DFT results

Crystal; Symmetry; Theory; Result
K6CdO4; P63mc; r2SCAN+rVV10; average volume per atom 19 A^3/atom
LiEuCu₂P₂; P-3m1; DFT-r2SCAN; formation energy -0.8 eV/atom